{"compound": "VW3S2Se6", "space_group": "Pm", "method": "PBE+D3(BJ)", "remark": "doubtful", "density of states within about 0.4 eV of the Fermi level [states/eV per atom]": 0.270}
{"compound": "InCu3O2", "space_group": "Pmma", "system": "at 16 GPa", "method": "PBE", "density of states within about 0.4 eV of the Fermi level [states/eV per atom]": 0.188}
{"compound": "HfTa3Se8", "space_group": "I-42m", "method": "PBEsol", "remark": "doubtful", "density of states within about 0.4 eV of the Fermi level [states/eV per atom]": 0.787}
{"compound": "NbSiC2", "space_group": "R3m", "system": "Pm order with 50% unlike pairs", "method": "PBEsol", "density of states within about 0.4 eV of the Fermi level [states/eV per atom]": 0.414}
{"compound": "SiSn", "space_group": "Cm", "method": "PBEsol", "remark": "doubtful", "density of states within about 0.4 eV of the Fermi level [states/eV per atom]": 0.435}
{"compound": "orthorhombic Hf₂Ni₃Si₄", "space_group": "Cmce", "method": "PW91", "density of states within about 0.4 eV of the Fermi level [states/eV per atom]": 0.401}
{"compound": "Pt5Se4", "space_group": "P21/c", "system": "-3% biaxial strain in the (001) plane", "method": "GFN1-xTB (tight binding)", "density of states within about 0.4 eV of the Fermi level [states/eV per atom]": 0.391, "energy relative to the unstrained cell [meV/atom]": 19.96, "mean in-plane stress, positive in tension [GPa]": -5.864}
{"compound": "orthorhombic W₂TiMoSe₈", "space_group": "Pmm2", "method": "r2SCAN+rVV10", "density of states within about 0.4 eV of the Fermi level [states/eV per atom]": 0.245}
{"compound": "tetragonal Bi₂Sr₂CaCu₂O₈", "space_group": "I4/mmm", "system": "at 4.5 GPa", "method": "PBE+D3(BJ)", "remark": "doubtful", "density of states within about 0.4 eV of the Fermi level [states/eV per atom]": 0.162}
{"compound": "monoclinic Pd₄SiGe₃", "space_group": "P2₁/m", "method": "r2SCAN+SOC", "density of states within about 0.4 eV of the Fermi level [states/eV per atom]": 0.268}
{"compound": "orthorhombic TaNbCN", "space_group": "Pmn2₁", "method": "PBE", "density of states within about 0.4 eV of the Fermi level [states/eV per atom]": 0.503, "energy relative to the Cm order with 75% unlike pairs [meV/atom]": -0.449}
{"compound": "SnSi11", "space_group": "C222", "system": "on the lattice of GeSi11", "method": "r2SCAN", "density of states within about 0.4 eV of the Fermi level [states/eV per atom]": 0.330}
{"compound": "orthorhombic Sr₃Bi₄", "space_group": "Fdd2", "method": "PBE", "density of states within about 0.4 eV of the Fermi level [states/eV per atom]": 0.335}
{"compound": "hexagonal FeGe", "space_group": "P6/mmm", "system": "spins ferromagnetic", "method": "PBEsol", "density of states within about 0.4 eV of the Fermi level [states/eV per atom]": 0.811, "spin polarisation near the Fermi level [%]": -53.33, "largest spin moment on one atom [μB]": 1.346, "observed": "FeGe (hexagonal, P6/mmm): ordered moment 1.67 μB (for Fe, 4.2 K)"}
{"compound": "trigonal Sn₃Zr₃C₄Ge₂", "space_group": "P3m1", "method": "r2SCAN+rVV10", "density of states within about 0.4 eV of the Fermi level [states/eV per atom]": 0.323}
{"compound": "Sr3Ru2O7", "space_group": "I4/mmm", "method": "PBE", "density of states within about 0.4 eV of the Fermi level [states/eV per atom]": 0.397, "spin polarisation near the Fermi level [%]": -27.06, "largest spin moment on one atom [μB]": 1.362}
{"compound": "orthorhombic CoCuAl₂", "space_group": "Cmmm", "method": "LAK", "remark": "doubtful", "density of states within about 0.4 eV of the Fermi level [states/eV per atom]": 0.550}
{"compound": "monoclinic Li₂Pd₂PtSN₈", "space_group": "C2/m", "system": "[010], [001] shear strain component = +2.25%", "method": "PBE", "density of states within about 0.4 eV of the Fermi level [states/eV per atom]": 0.570, "energy relative to the unstrained cell [meV/atom]": 0.729, "shear stress [GPa]": 0.953}
{"compound": "monoclinic Ge₂Si₅C₅", "space_group": "Cm", "method": "LDA", "density of states within about 0.4 eV of the Fermi level [states/eV per atom]": 0.131}
{"compound": "NbW2MoS8", "space_group": "P3m1", "method": "rVV10", "remark": "doubtful", "density of states within about 0.4 eV of the Fermi level [states/eV per atom]": 0.188}
{"compound": "orthorhombic NiNb₂S₅", "space_group": "Cmcm", "method": "PBE+D3(BJ)", "density of states within about 0.4 eV of the Fermi level [states/eV per atom]": 0.281}
{"compound": "tetragonal pentamolybdenum trisilicide", "system": "+1% biaxial strain parallel to (001)", "method": "AM05", "density of states within about 0.4 eV of the Fermi level [states/eV per atom]": 0.623, "energy relative to the unstrained cell [meV/atom]": 4.632, "mean in-plane stress, positive in tension [GPa]": 5.178}
{"compound": "WMoP2I2", "space_group": "Pmc21", "method": "optB88-vdW", "density of states within about 0.4 eV of the Fermi level [states/eV per atom]": 0.588}
{"compound": "tetragonal Ti₆AgAu", "space_group": "P4/mmm", "system": "P4/mmm atomic arrangement with 67% mixed pairs", "method": "r2SCAN", "density of states within about 0.4 eV of the Fermi level [states/eV per atom]": 1.382, "energy relative to the Fm-3m order [meV/atom]": 14.25}